Calculated properties

1. the reaction CCHCH(O)CCC* → CCCCHO* + CHC* on Mo(110): rev-vdW-DF2 (remark: this method missed its lab check) E_a from the adsorbed reactant 0.41 eV
2. reaction Ru(hfac)(CO)2* → Ru(hfac)(CO)* + CO* on Ru(0001), hfac: hexafluoroacetylacetonate: RPBE//rev-vdW-DF2 E_a from the adsorbed reactant 0.34 eV